First-principles data

Crystal  Symmetry  Method  Result  experiment
La2LuSbO7  Imma  r2SCAN shifted to the HSE06 gap  refractive index for 589 nm light polarised parallel to the a-axis 1.98; refractive index along the b axis at 589 nm 1.99; refractive index n in the crystallographic c direction at λ = 589 nm 1.99  -
S  Fddd  DFT-HSE06  calculated smallest direct gap 2.62 eV; calculated band gap in the presence of spin-orbit coupling 2.58 eV  S (native sulfur, Fddd): band gap 2.6 eV (approximate)
monoclinic Ba3Au3Zn8  C2/m  DFT-r2SCAN  ρλ along the worst axis 55.6 ×10⁻¹⁶ Ω m²  -
tetragonal LaCu2SiP  I4mm  DFT-r2SCAN  DOS at E_F 0.20 per eV per atom  -
Ba4GeSiS8  Pmc21  r2SCAN + SOC  valence-band spin-splitting energy 7 meV; k-linear spin-splitting coefficient of the valence band 0.16 eV Å; conduction-band spin splitting 0.00 meV  -
hexagonal LaSF (lanthanum fluorosulfide)  P6_3/mmc  DFT-r2SCAN  heat of formation -3.35 eV atom⁻¹  -
triclinic Cu3AuF8  P-1  DFT-r2SCAN  B/G 1.89; compressional wave velocity 2.85 km s⁻¹; transverse acoustic velocity 1.59 km s⁻¹; Debye velocity 1.77 km s⁻¹; characteristic Debye temperature Θ 222 K; glass limit of κ_lat 0.59 W/mK  -
tetragonal SrRh2F11  I4/mcm  DFT-r2SCAN  dE_g/dP -6.5 meV/GPa; calculated change in band gap per unit volumetric strain 0.31 eV; calculated a_V (lowest direct gap) 0.21 eV; normalized volume derivative of the magnetic moment, (V/M)(dM/dV) 0.03; B 47.9 GPa  -